[HSE06 hybrid DFT] θ-Al2O3, V_O–Mg_Al, charge state 0, S = 1/2, at the O site coordinated by 3 Al (mean bond length 1.83 Å) and the Al site coordinated by 6 O (mean bond length 1.93 Å), approximately C1 symmetry (remark: this charge is never the stable one): net spin on all the Al atoms = 0.59 electrons, net spin on all the Mg atoms = 0.11 electrons, net spin on all the O atoms = 0.29 electrons
[PBEsol on HSE06 geometries] AlN, V_Al–S_N, q = +1, S = 3/2, approximate Cs symmetry (remark: the ground state is unsure): net spin on all the Al atoms = 0.11 electrons, net spin on all the N atoms = 2.67 electrons, net spin on all the S atoms = 0.22 electrons